First-principles data

formula, space group, method, result
Nb14PdRu, "Cmmm, orthorhombic", DFT (r2SCAN), bulk resistivity times mean free path along the axis where the product is largest 11.5 ×10⁻¹⁶ Ω m²
Mo2NPtW, "P4/mmm, tetragonal", DFT (r2SCAN), bulk resistivity times mean free path along the axis where the product is largest 8.56 ×10⁻¹⁶ Ω m²
Ti4GaAl, C2/m, DFT (r2SCAN), bulk resistivity times mean free path along the axis where the product is largest 35.3 ×10⁻¹⁶ Ω m²
GeLa2Pd4Si3, "P-4m2, tetragonal", DFT (r2SCAN), bulk resistivity times mean free path along the axis where the product is largest 33.0 ×10⁻¹⁶ Ω m²
C3Nb4P, "P6_3/mmc, hexagonal", DFT (r2SCAN), bulk resistivity times mean free path along the axis where the product is largest 22.1 ×10⁻¹⁶ Ω m²
La4GeSe3, I4/mmm, r2SCAN+rVV10, bulk resistivity times mean free path along the axis where the product is largest 25.4 ×10⁻¹⁶ Ω m²
Ag2Y3Zr, "P4/mmm, tetragonal", DFT (r2SCAN), bulk resistivity times mean free path along the axis where the product is largest 21.9 ×10⁻¹⁶ Ω m²
Mo3Te4, R-3, DFT (r2SCAN), bulk resistivity times mean free path along the axis where the product is largest 177 ×10⁻¹⁶ Ω m²
AlO4Rh, "I4_1md, tetragonal", DFT (r2SCAN), bulk resistivity times mean free path along the axis where the product is largest 161 ×10⁻¹⁶ Ω m²
Ni3PtSc4, "R-3m, rhombohedral", DFT (r2SCAN), bulk resistivity times mean free path along the axis where the product is largest 8.74 ×10⁻¹⁶ Ω m²
Ba3BiO6, "P2_1/c, monoclinic", DFT (r2SCAN), bulk resistivity times mean free path along the axis where the product is largest 133 ×10⁻¹⁶ Ω m²; transport spin polarization -100 %
CeK3O9Ta2, "P-3m1, trigonal", DFT (r2SCAN), bulk resistivity times mean free path along the axis where the product is largest 54.2 ×10⁻¹⁶ Ω m²; transport spin polarization -100 %
Ga7In3, "C2/m, monoclinic", DFT (r2SCAN), bulk resistivity times mean free path along the axis where the product is largest 12.7 ×10⁻¹⁶ Ω m²
Mo6Ta2Ti, "P-31m, trigonal", DFT (r2SCAN), bulk resistivity times mean free path along the axis where the product is largest 9.21 ×10⁻¹⁶ Ω m²
CaCo9La2, "R-3m, rhombohedral", DFT (r2SCAN), bulk resistivity times mean free path along the axis where the product is largest 31.0 ×10⁻¹⁶ Ω m²; transport spin polarization 38 %
AsHf6Sn2, "P-62m, hexagonal", DFT (r2SCAN), bulk resistivity times mean free path along the axis where the product is largest 85.3 ×10⁻¹⁶ Ω m²